Compound	Space group	System	Theory	Remark	Result
hexagonal La2O3	P-3m1	Cr on La's site, net spin 0 μB at charge +3 and 1 μB at charge +2	DD-r2SCAN + one-dimensional multiphonon theory with HSE06 coupling	the host also self-traps holes; such values missed their lab check badly, and real capture can be far faster	σ_p(T = 300 K) for direct multiphonon capture of a hole at a defect of charge +2 2.8e-18 cm²
monoclinic HfO₂	-	nearest-neighbor Hᵢ–Sn_{Hf} pair, total magnetic moment 0 μB for q = -1 and 1 μB for q = -2, metastable configuration at q = -1	DD-r2SCAN + one-dimensional multiphonon theory with HSE06 coupling	one charge is never the lowest (negative U); the pair isn't bound at some charges; from an extrapolated curve; such values missed their lab check badly, and real capture can be far faster	electron-capture cross section of the -1 charge state at 300 K, direct multiphonon process 4.1e-16 cm²
alpha-Al₂O₃	-	nearest-neighbor Hᵢ–C_{O} pair, total magnetic moment 1 μB for q = -2 and 0 μB for q = -3	r2SCAN + one-dimensional multiphonon theory with HSE06 coupling	one charge is never the lowest (negative U); the pair isn't bound at some charges; the carrier changes its orbital on the way; from an extrapolated curve; other routes probably dominate; such values missed their lab check badly, and real capture can be far faster	σ_p(T = 300 K) for direct multiphonon capture of a hole at a defect of charge -3 4.8e-22 cm²
4H-SiC	No. 186	Al_{C} center, C_k site, net magnetic moment 2 μB when the charge is +3 and 1 μB when it is +2	HISS + one-dimensional multiphonon theory with HSE06 coupling	the spin is unsure; the same atoms are lower as another defect; the repulsion is overstated; such values missed their lab check badly, and real capture can be far faster	σ_p(T = 300 K) for direct multiphonon capture of a hole at a defect of charge +2 4.3e-20 cm²
beta-Si₃N₄	No. 176	nearest-neighbor Hf_{Si}–C_{Si} pair, total magnetic moment 1 μB for q = +1 and 0 μB for q = 0, metastable configuration at q = 0	HISS + one-dimensional multiphonon theory with HSE06 coupling	such values missed their lab check badly, and real capture can be far faster	σ_p(T = 300 K) for direct multiphonon capture of a hole at a defect of charge 0 2.3e-15 cm²
C	No. 227	nearest-neighbor V_{C}–V_{C} pair, total magnetic moment 1 μB for q = +1 and 2 μB for q = 0	HSE06 + one-dimensional multiphonon theory	the spin is unsure; from an extrapolated curve; other routes probably dominate; such values missed their lab check badly, and real capture can be far faster	σ_p(T = 300 K) for direct multiphonon capture of a hole at a defect of charge 0 1.2e-23 cm²; σ_p(T = 150 K) for direct multiphonon capture of a hole at a defect of charge 0 1.1e-23 cm²; σ_p(T = 450 K) for direct multiphonon capture of a hole at a defect of charge 0 2.1e-23 cm²; C_p (300 K, direct multiphonon capture, defect charge q = 0 before capture) 1.7e-16 cm³/s; E_a of the hole-capture cross-section σ_p(T) around 300 K (initial charge state q = 0) 0.02 eV
wurtzite ZnO	P63mc	Ag on Zn's site next to a vacancy of O, net spin 1 μB at charge 0 and 0 μB at charge -1	HSE06 + one-dimensional multiphonon theory	one charge is never the lowest (negative U); from an extrapolated curve; other routes probably dominate; such values missed their lab check badly, and real capture can be far faster	σ_p(T = 300 K) for direct multiphonon capture of a hole at a defect of charge -1 5.3e-19 cm²; σ_p(T = 150 K) for direct multiphonon capture of a hole at a defect of charge -1 1.9e-19 cm²; σ_p(T = 450 K) for direct multiphonon capture of a hole at a defect of charge -1 1.6e-18 cm²; C_p (300 K, direct multiphonon capture, defect charge q = -1 before capture) 4.8e-12 cm³/s; E_a of the hole-capture cross-section σ_p(T) around 300 K (initial charge state q = -1) 0.06 eV
2H-WS₂	No. 194	Hᵢ center, total magnetic moment 1 μB for q = 0 and 0 μB for q = -1	HSE06 + one-dimensional multiphonon theory	such values missed their lab check badly, and real capture can be far faster	electron-capture cross section of the 0 charge state at 300 K, direct multiphonon process 1.1e-15 cm²; electron-capture cross section of the 0 charge state at 150 K, direct multiphonon process 3.6e-16 cm²; electron-capture cross section of the 0 charge state at 450 K, direct multiphonon process 1.8e-15 cm²; nonradiative electron capture coefficient at 300 K, direct multiphonon emission, for a center initially in charge state 0 1.8e-08 cm³/s; activation energy of the electron capture cross-section near 300 K, charge state 0 0.04 eV